{"formula": "Ta6AlGa", "sg": "C2/m", "case": "2 + 2 superlattice", "xc": "r2SCAN", "average distance d_avg from Al to the 12 nearest atoms [Å]": 2.915, "average distance d_avg from Ga to the 12 nearest atoms [Å]": 2.912}
{"formula": "Ca2Al2Ga2SnGe", "sg": "Cmmm", "case": "1/1 superlattice", "xc": "r2SCAN", "average distance d_avg from Al to the 12 nearest atoms [Å]": 3.100}
{"formula": "Ta4Al3Si3", "sg": "P2/m", "case": "1 + 1 superlattice", "xc": "r2SCAN", "average distance d_avg from Al to the 12 nearest atoms [Å]": 2.804, "average distance d_avg from Si to the 12 nearest atoms [Å]": 2.809}